First-principles data

Crystal  Space group  Case  Theory  Vacuum work function [eV]  measured
MnPd7P2 (manganese palladium phosphide)  No. 139  (101) surface plane, outermost layer Pd, subsurface Mn  r2SCAN  4.30  -
Zr8Si (zirconium silicide)  No. 139  (101) surface plane, outermost layer half a layer of Zr, subsurface Zr2Si  r2SCAN  3.55  -
beta-MoNi4 (110)  -  outermost layer Ni, subsurface Ni and Mo  r2SCAN  4.54  -
intermetallic PtCuSn2 (0001)  No. 164  outermost layer half a layer of Cu, subsurface Sn  r2SCAN  4.36  -
theta-dinickel silicide (10-10)  -  outermost layer NiSi, subsurface 2 Ni  r2SCAN  4.84  Ni2Si (Pnma): work function = 4.79 eV (polycrystal)
gamma''-NbNi3 (101)  No. 139  outermost layer Ni, subsurface Nb  r2SCAN  4.68  -
intermetallic SrMg4Ga2 (001)  No. 65  outermost layer Mg2Ga2, subsurface SrMg2  r2SCAN  4.24  -
Th2AlH4  I4/mcm  (101) surface, ending in H over Th  r2SCAN  3.27  -
intermetallic Zr5Al4 (0001)  No. 193  outermost layer Zr3Al3, subsurface Zr2Al  r2SCAN  3.89  -
intermetallic BaRuZn2Ga (100)  No. 123  outermost layer RuZnGa, subsurface BaZn  r2SCAN  4.47  -
La2Y3Si4 (lanthanum yttrium silicide)  No. 14  (010) surface plane, outermost layer LaY, subsurface Si  r2SCAN  2.60  -
SrVOSe2  C2/m  (001) surface, ending in Se over V  r2SCAN  5.61  -